Simulation summary

Task: estimate the r2SCAN result for tetragonal Ba-Ag-Zn compound BaAg4Zn2 [I4/mmm, tetragonal].
Answer: reflectivity at 450 nm 63 %, reflectivity at 550 nm 70 %, reflectivity at 633 nm 65 % and reflectivity at 650 nm 65 %

Q: What does r2SCAN give for Ni5AlSi2 [Pbam]?
A: The reflectivity at 450 nm is 43 %, the reflectivity at 550 nm is 56 %, the reflectivity at 633 nm is 58 % and the reflectivity at 650 nm is 58 %.

Task: estimate the r2SCAN result for hexagonal titanium iron telluride Ti6FeTe2 [P-62m, hexagonal].
Answer: reflectivity at 450 nm 52 %, reflectivity at 550 nm 50 %, reflectivity at 633 nm 54 % and reflectivity at 650 nm 54 %

Task: estimate the r2SCAN result for tetragonal Mg-Ir-Au compound Mg2IrAu [P4/mmm, tetragonal].
Answer: reflectivity at 450 nm 56 %, reflectivity at 550 nm 62 %, reflectivity at 633 nm 66 % and reflectivity at 650 nm 67 %

Q: What does r2SCAN give for tetragonal calcium cobalt gallium germanide Ca2CoGa4Ge2 [I4/mmm, tetragonal]?
A: The reflectivity at 450 nm is 44 %, the reflectivity at 550 nm is 51 %, the reflectivity at 633 nm is 52 % and the reflectivity at 650 nm is 51 %.

Task: estimate the r2SCAN result for tetragonal ThV2Si2C [P4/mmm, tetragonal].
Answer: reflectivity at 450 nm 46 %, reflectivity at 550 nm 44 %, reflectivity at 633 nm 45 % and reflectivity at 650 nm 46 %

Q: What does r2SCAN give for Nb5VMo6 [Immm]?
A: The reflectivity at 450 nm is 58 %, the reflectivity at 550 nm is 57 %, the reflectivity at 633 nm is 57 % and the reflectivity at 650 nm is 58 %.

Task: estimate the r2SCAN result for tetragonal hafnium cobalt boride HfCo2B2 [I4/mmm, tetragonal].
Answer: reflectivity at 450 nm 49 %, reflectivity at 550 nm 57 %, reflectivity at 633 nm 61 % and reflectivity at 650 nm 61 %

Task: estimate the r2SCAN+rVV10 result for orthorhombic C10H4AgN2S8 [Pnnm, orthorhombic].
Answer: reflectivity at 450 nm 17 %, reflectivity at 550 nm 14 %, reflectivity at 633 nm 12 % and reflectivity at 650 nm 11 %

Task: estimate the r2SCAN result for cubic Ni-Be compound NiBe [Pm-3m, cubic].
Answer: reflectivity at 450 nm 54 %, reflectivity at 550 nm 58 %, reflectivity at 633 nm 58 % and reflectivity at 650 nm 58 %

Task: estimate the r2SCAN result for hexagonal Sc-Mg compound Sc3Mg [P63/mmc, hexagonal].
Answer: reflectivity at 450 nm 52 %, reflectivity at 550 nm 52 %, reflectivity at 633 nm 48 % and reflectivity at 650 nm 49 %

Q: What does r2SCAN give for Mg3In4Al [I4/mmm]?
A: The reflectivity at 450 nm is 87 %, the reflectivity at 550 nm is 87 %, the reflectivity at 633 nm is 86 % and the reflectivity at 650 nm is 86 %.

Q: What does r2SCAN give for monoclinic Ca-Pt-In compound Ca3Pt4In7 [C2/m, monoclinic]?
A: The reflectivity at 450 nm is 57 %, the reflectivity at 550 nm is 66 %, the reflectivity at 633 nm is 69 % and the reflectivity at 650 nm is 69 %.

Q: What does r2SCAN give for tetragonal Mg-V-Rh compound MgV4Rh5 [P4/mmm, tetragonal]?
A: The reflectivity at 450 nm is 63 %, the reflectivity at 550 nm is 63 %, the reflectivity at 633 nm is 64 % and the reflectivity at 650 nm is 64 %.

Task: estimate the r2SCAN result for hexagonal Sm-Pd-Cd compound SmPdCd [P-62m, hexagonal].
Answer: reflectivity at 450 nm 45 %, reflectivity at 550 nm 53 %, reflectivity at 633 nm 51 % and reflectivity at 650 nm 53 %

Q: What does r2SCAN give for tetragonal Mn-Pt-Zn compound MnPt2Zn [I4/mmm, tetragonal]?
A: The reflectivity at 450 nm is 60 %, the reflectivity at 550 nm is 60 %, the reflectivity at 633 nm is 58 % and the reflectivity at 650 nm is 59 %.